Computed values

| Crystal | Space group | System | Theory | Result |
|---|---|---|---|---|
| Rb₂KPdF₆ | I4/m | neutral Rb vacancy, 30 atoms/cell | DFT-HSE06 | electronic DOS in a window of about ±0.4 eV centered on the Fermi energy 0.286 states/eV per atom |
| Sc₄PdNi₂Ag | R-3m | neutral Ni vacancy, 32 atoms/cell | DFT-PBEsol | electronic DOS in a window of about ±0.4 eV centered on the Fermi energy 0.789 states/eV per atom |
| MgHfRhGa | F-43m | neutral H interstitial, 32-atom cell | DFT-HSE06 | electronic DOS in a window of about ±0.4 eV centered on the Fermi energy 0.342 states/eV per atom |
| CuZnBi | F-43m | neutral Zn-on-Bi antisite, 24 atoms/cell | MVS | electronic DOS in a window of about ±0.4 eV centered on the Fermi energy 0.316 states/eV per atom |
| HfRu₂Ge | Fm-3m | Ge-site Sb, 1 of 8 replaced | DFT-HSE06 | electronic DOS in a window of about ±0.4 eV centered on the Fermi energy 0.391 states/eV per atom |
| Ni₃In | P6₃/mmc | - | DFT-HSE06 | electronic DOS in a window of about ±0.4 eV centered on the Fermi energy 0.376 states/eV per atom; largest local spin magnetic moment μ_spin 0.701 μB |
| HfZr4MoN6 | P3m1 | W substituting for Zr (site 1 of 4), 1 in 16 | r²SCAN+SOC | electronic DOS in a window of about ±0.4 eV centered on the Fermi energy 0.327 states/eV per atom |
| TiAgCuAl | P4mm | - | vdW-DF-cx | electronic DOS in a window of about ±0.4 eV centered on the Fermi energy 0.681 states/eV per atom |
| WPt8 | I4/mmm | Ag substituting for Pt (next to 10 Pt and 2 W), 1 in 24 | DFT-r2SCAN | electronic DOS in a window of about ±0.4 eV centered on the Fermi energy 0.729 states/eV per atom |
| Zr4CoGa | P4/mcc | neutral Zr-on-Ga antisite, 24-atom cell | HSE03 | electronic DOS in a window of about ±0.4 eV centered on the Fermi energy 0.998 states/eV per atom |
| Y2Pt3CuGa4 | P-4m2 | neutral Y interstitial, 30-atom cell | DFT-r2SCAN | electronic DOS in a window of about ±0.4 eV centered on the Fermi energy 0.444 states/eV per atom |
| Mg₂Sc₃Ag | P4/mmm | Ag-site Li, doped with 25% lithium | DFT-r2SCAN | electronic DOS in a window of about ±0.4 eV centered on the Fermi energy 0.962 states/eV per atom |
| Cr₂Rh | Fd-3m | - | BLYP | electronic DOS in a window of about ±0.4 eV centered on the Fermi energy 0.893 states/eV per atom |
| TiNbGaC | P6₃mc | neutral Ga self-interstitial, 32 atoms/cell | DFT-r2SCAN | electronic DOS in a window of about ±0.4 eV centered on the Fermi energy 0.355 states/eV per atom |
| Sc₂PdGa₃ | P6₃/mmc | - | r²SCAN+SOC | electronic DOS in a window of about ±0.4 eV centered on the Fermi energy 0.719 states/eV per atom |
| FeCoNi6 | Cmcm | - | DFT-PBEsol | electronic DOS in a window of about ±0.4 eV centered on the Fermi energy 1.101 states/eV per atom; spin polarization near EF -64.99 %; largest local spin magnetic moment μ_spin 2.816 μB; enthalpy of mixing ΔH_mix from the I4/mmm end members CoNi₃ and FeNi₃ 2.947 meV per atom |